{"formula": "GeSiTe3", "sg": "P-31m", "case": "(10-13) surface", "xc": "r2SCAN+D4", "work function φ [eV]": 4.91}